First-principles data

[ωB97M-V without VV10//ωB97X-D3(BJ)] gaseous ZrI3, name: zirconium triiodide (remark: not checked against measurements): rotationally averaged electronic polarisability in the static limit = 22.5 Å³
[DD-PBE0] interstitial H in amorphous In-Ga-Zn oxide (In:Ga:Zn = 2:1:2), 161-atom sample no. 4, Fermi level at the conduction band minimum, against ½H2 (remark: a learned potential made the glass; not checked against measurements; corrected for the glass's own relaxation): defect formation energy at the lowest-energy site, q = +1 = -1.14 eV
[ωB97M-V//ωB97X-D3(BJ)] the gas-phase ligand exchange CrO2Cl2 + AlH3 → CrH(O)2Cl + AlH2Cl: Eckart κ(T) for the highest transition state at T = 100 °C = 1, Eckart κ(T) for the highest transition state at T = 200 °C = 1, Eckart κ(T) for the highest transition state at T = 300 °C = 1, Eckart κ(T) for the highest transition state at T = 400 °C = 1
[r2SCAN on r2SCAN+rVV10 geometries] t-Hf0.5Zr0.5O2 (001) slab in vacuum (P42/nmc, 6 cation layers), indexed using lattice parameters 3.6, 3.6 and 5.2 Å, Hf planes alternating with Zr planes, 2 O-to-NH exchange(s) per 26 Å² on each of the two surfaces (remark: not checked against measurements; it may have no barrier to the lower form; only metastable): surface energy σ (mean of both faces, relative to the crystal and free NH3 and H2O at 0 K) = 2.9 J m⁻², energy with respect to the bulk monoclinic (P21/c) phase and isolated NH3 and H2O molecules at 0 K = 886.5 meV per cation, reaction energy ΔE per replacement of O with NH on the pristine film, consuming NH3 and releasing H2O (negative if favourable) = 1.177 eV
[HSE06] 4H-silicon carbide (P63mc), Co_Si, 4H polytype, charge -1, spin 2, on the hexagonal site of Si, about Cs symmetry, nucleus: C with 4 Si at 1.88 to 1.89 Å, 4.77 Å from the atom with the most spin, mean of 2 alike (remark: the ground state is unsure): isotropic HFCC for ¹³C = 2.29 MHz, ¹³C anisotropic hyperfine parameter b (A∥ = a + 2b) = 0.48 MHz, spin-up minus spin-down electron count in the atom's Voronoi cell = 0.013 electrons, s-orbital spin population in the atom's PAW sphere = 0.002 electrons, site-projected net spin of p character (PAW sphere) = 0.006 electrons
[ωB97M-V/SMD//B3LYP-D4 with 12 explicit outer waters plus a DLPNO-CCSD(T) correction found without them] aqueous-phase ligand exchange between [MoO2(OH)2(H2O)] and C2H5NO2 yielding [MoO2(C2H4NO2)(OH)(H2O)] + H2O, ligand, in any protonation state: acetohydroxamate (remark: not checked against measurements, and ωB97M-V/SMD's mean absolute error on binding constants is 1.8 log units): log K at 25 °C = 10.7
[r2SCAN-D4//ωB97X-D3(BJ)] gas-phase dissociative electron attachment e⁻ + HfCl2(OMe) → HfCl2 + OCH3⁻ (remark: not checked against measurements): thermochemical onset at 0 K = 3.92 eV
[LDA] 8-formula-unit SrTiO3 perovskite supercell with 7 Ca substituted for Sr, single SQS, zero stress, space group Pm, pseudocubic axes a ≤ b ≤ c (remark: not checked against measurements; functionals disagree on how polar it is; the cell is polar, so this may be a frozen ferroelectric's response; omits the quantum motion that keeps real SrTiO3 non-polar; includes local shifts around the defects): ionic dipole moment per unit volume from formal charges = 3.1 μC cm⁻²
[PBE0-D3(BJ) on r2SCAN+rVV10 geometries] non-crystalline SiCN hydrogenated to 39 at.% H (cell formula Si36N22C28H54), one HCl molecule, diffusion bottleneck in a single cell, its center 0.98 Å from the closest atom of the guest-free glass, closest contact d(H···H) = 2.05 Å (remark: not checked against measurements; the glass is a bond-switching model; for the intact gas, which may also react with the glass; the gas reacts beyond the saddle): activation energy for permeation, from the gas phase to the top of the easiest path through the glass = 1.58 eV, migration barrier from the lowest-energy site to the highest saddle point on the most favorable path through the glass = 2.05 eV
[r2SCAN+rVV10] SiH3(NMe2) adsorbed on bare RuAl(110), coverage 1.00 per nm², intact (remark: at best metastable, as a reacted form is lower in r2SCAN+rVV10): deformation energy of the surface = 0.14 eV, deformation energy of the adsorbate = 0.23 eV, interaction energy of the deformed adsorbate and surface = -1.52 eV, nonlocal vdW term of the adsorption energy = -0.45 eV
[HSE06 on r2SCAN geometries] low-density amorphous InGaZnO4 (4.75 g/cm³), O atom (bonded to 2 In and 2 Zn; 3.26 Å from the defect) at interstitial H (charge +1; as a hydroxyl; nearest metals Zn at 2.4 Å, In at 2.5 Å, Zn at 2.8 Å, Zn at 2.9 Å and Ga at 3.2 Å) (remark: such values missed their lab check; a learned potential made the glass; includes a lasting rearrangement of the glass): C_Q (e²qQ/h) of ¹⁷O = -2.75 MHz
[PBEsol on HSE06 geometries] diamond cubic silicon (Fd-3m), Zn_Si–Cu_i center, charge 0, spin 1/2, about Cs symmetry, nucleus: Si with 3 Si at 2.34 to 2.36 Å, 1 Cu at 2.53 Å and 1 Zn at 2.55 Å, with the most spin, mean of 2 alike: spin-up minus spin-down electron count in the atom's Voronoi cell = 0.107 electrons
[r2SCAN with spin–orbit coupling + Boltzmann transport] NiAs-type platinum monobismuthide (remark: the same calculation in r2SCAN missed its lab check): phonon-limited electrical resistivity along a at 673 K = 32.3 μΩ cm, electron-phonon resistivity at 673 K along [001] = 47.1 μΩ cm, ρph,avg at 673 K (average over directions) = 36.0 μΩ cm
[B2GP-PLYP-D3(BJ)//ωB97X-D3(BJ)] gas-phase dissociative electron attachment e⁻ + SnMe2(vinyl) → SnMe2⁻ + C2H3 (remark: not checked against measurements): thermochemical onset at 0 K = 1.29 eV
[r²SCAN] substitutional chlorine impurity (Cl_O) in amorphous In-Ga-Zn-O of composition In:Ga:Zn = 1:4:1, charge -1, as a chloride ion, with two electrons trapped near it, with Cl bonded to Zn at 2.32 Å, In at 2.51 Å, Ga at 2.53 Å (remark: a learned potential made the glass): highest harmonic frequency from a partial Hessian of the defect atoms only = 280 1/cm, q_Bader of that Cl = -0.64 e
[DD-r2SCAN] wurtzite zinc oxide, Va_O–H_i center, total spin moment of 1 μB in the +2 charge state and 0 μB in the +1 charge state, with a metastable structure in the +1 charge state (remark: one charge is never the lowest (negative U); the pair isn't bound at some charges): mass-weighted lattice relaxation ΔQ between the +2 and +1 charge states = 6.13 amu^½ Å, largest atomic displacement between the +2 and +1 charge states = 0.39 Å
[HSE06-D3(BJ)//r2SCAN+rVV10 with a CCSD(T) cluster correction] NH2-terminated α-cristobalite SiO2(101) (4.9 groups per nm²), reaction N-H* + SiH3(NiPr2) → N-SiH3* + HNiPr2 (first ligand exchange), A_cell = 1.63 nm² (remark: not checked against measurements; the surface is metastable, as it has a lower form): energy change on reactant adsorption (adsorbed minus separated) = -0.69 eV, reaction energy from separated reactants to separated products = -0.42 eV, energy change on going from infinitely separated reactants to surface-bound products, before any desorb = -0.66 eV, energy change on desorption of the product molecule (adsorbed → gas) = 0.24 eV
[HSE06 on r2SCAN geometries] amorphous oxide with a metal composition of In:Ga:Zn = 3:1:1, O atom (bonded to 1 In, 1 Ga and 1 Zn; 2.98 Å from the defect) at an O vacancy (charge 0; the missing O was bonded to 2 In and 1 Zn; nearest metals In at 2.0 Å, Zn at 2.1 Å, In at 2.6 Å, In at 2.7 Å and Ga at 3.4 Å) (remark: such values missed their lab check; a learned potential made the glass; it may ionize in a larger cell): C_Q (e²qQ/h) of ¹⁷O = -3.08 MHz
[r2SCAN+rVV10 + harmonic transition-state theory on rescaled rev-vdW-DF2 geometries and vibrations] subsurface C migration toward the (111) surface of Rh, 1.8 C nm⁻², initial state: lowest-energy site 2.15–4.3 Å deep, final state: lowest-energy site ≤ 2.15 Å deep (remark: the slab may have a lower magnetic state): log₁₀ rate constant (s⁻¹) at 200 °C = -10.6, log₁₀ rate constant (s⁻¹) at 300 °C = -6.5, log₁₀ rate constant (s⁻¹) at 400 °C = -3.6
[ωB97M-V with measured sublimation enthalpies and rev-vdW-DF2's formation energy of the solid] reaction TaCl5(g) + 3/2 [AlCl3]2(g) + 7 H2(g) → Al3Ta(s) + 14 HCl(g) (remark: this method missed its lab check): ΔH_rxn(298 K) = 13.45 eV
[PBEsol] L12 Pt3Ag (Pm-3m), crystal structure from r2SCAN: Fermi velocity averaged over the Fermi surface = 5.79 ×10⁵ m/s
[RPBE//rev-vdW-DF2] an adlayer of CHC on Ru(10-15), 1.35 nm² cell (remark: the surface itself rearranges): mean energy of formation per adsorbate from CH4(g) and H2(g) at 11.1 per nm² = 3.30 eV
[HSE06] beta-gallium oxide (C2/m), Va_O, charge +1, spin 1/2, on the O site with 3 Ga at a mean 1.91 Å, about Cs symmetry, nucleus: Ga with 5 O at 1.90 to 2.03 Å, 3.49 Å from the atom with the most spin, mean of 2 alike (remark: this charge is never the stable one; the isotropic part lacks core polarization): ⁶⁹Ga isotropic hyperfine coupling = 89.3 MHz, anisotropic part (A∥ − a_iso)/2 of the ⁶⁹Ga hyperfine interaction = 7.46 MHz
[harmonic transition-state theory on RPBE//rev-vdW-DF2] the reaction MoOF3* → MoOF2* + F* on Mo(110): base-10 logarithm of the forward reaction rate constant in s⁻¹ at 200 °C = 5.9, base-10 logarithm of the forward reaction rate constant in s⁻¹ at 300 °C = 7.0, base-10 logarithm of the forward reaction rate constant in s⁻¹ at 400 °C = 7.9, log₁₀(k_−1/s⁻¹), reverse step, per site with θ = 1 for each reacting adsorbate, T = 300 °C = 6.4
[scalar-relativistic ωB97M-V] an isolated pair of neutral Nb and Lu atoms, lowest electronic state found, classical scattering by the repulsive part of the potential, by centre-of-mass energy (remark: not checked against measurements): MTCS at 100 eV = 4.79 Å², MTCS at 300 eV = 3.15 Å², MTCS at 1000 eV = 1.84 Å², MTCS at 3000 eV = 1.03 Å²
[LDA] planar-constrained hexagonal h-GaN with 12.5% of the cations replaced by Li and 12.5% by Nb, σ = 0, single SQS configuration, Ga36Li6Nb6N48 (remark: not checked against measurements): lattice constant a = 3.324 Å, c lattice parameter = 4.611 Å
[ωB97M-V//r2SCAN+rVV10] (0001) facet of LaF3, reaction La(Me2amd)* + 2 F* → La vacancy + LaF2(Me2amd)(g) (Me2amd = N,N'-dimethylacetamidinate) at a top La atom (originally bonded to 9 F), 1.33 nm² slab cell (remark: not checked against measurements): etch product desorption energy = 6.00 eV
[ωB97M-V//ωB97X-D3(BJ)] Br loss from BiBr3⁺ to give BiBr2⁺ in the gas phase (remark: not checked against measurements): 0 K dissociation energy = 0.86 eV
[harmonic transition-state theory on optB88-vdW//rev-vdW-DF2] reaction Mo(N(CH3)2)2(NH3)* → Mo(N(CH3)2)(NH3)* + N(CH3)2* on Mo/N-terminated β-Mo2N(001) (remark: the same calculation in rev-vdW-DF2 missed its lab check on barriers): base-10 logarithm of the forward reaction rate constant in s⁻¹ at 200 °C = 1.8, base-10 logarithm of the forward reaction rate constant in s⁻¹ at 300 °C = 3.8, base-10 logarithm of the forward reaction rate constant in s⁻¹ at 400 °C = 5.3, log₁₀(k_−1/s⁻¹), reverse step, per site with θ = 1 for each reacting adsorbate, T = 300 °C = 9.9
[RPBE//r2SCAN+rVV10] a-HfO2 with 6.7 F/nm², reaction Hf(C2H5)3* + F* → Hf vacancy + HfF(C2H5)3(g) at a top Hf atom (originally bonded to 5 F and 1 O), 1.19 nm² slab cell (remark: not checked against measurements; one patch of a glass that a learned potential made; the surface is metastable, as it has a lower form): etch product desorption energy = 0.28 eV
[HSE06 on r2SCAN geometries] gallium zinc oxide (amorphous, 1 Ga per 1 Zn), Ga atom (bonded to 4 O; 3.96 Å from the defect) at an O vacancy (charge +2; the missing O was bonded to 2 Ga and 2 Zn; nearest metals Ga at 1.8 Å, Ga at 2.4 Å, Zn at 2.5 Å, Zn at 2.8 Å and Zn at 2.8 Å) (remark: such values missed their lab check; a learned potential made the glass; includes a lasting rearrangement of the glass): gallium-71 quadrupolar coupling C_Q = -15.4 MHz
[ωB97M-V//ωB97X-D3(BJ)] the gas-phase dissociative ionization e⁻ + BH3(NCMe) → BH3⁺ + MeCN + 2 e⁻, NCMe: acetonitrile (remark: not checked against measurements): thermochemical onset at 0 K = 12.70 eV